Calculated properties

compound & symmetry & functional & calculated min. direct gap [eV] \\
\hline
Au$_{2}$HgS$_{2}$ & P4$_{1}$2$_{1}$2, #92 & r2SCAN+rVV10 & 1.23 \\